We ran SCAN+rVV10 on MoCo (Pmma) and found that its volume is 12 Å³/atom.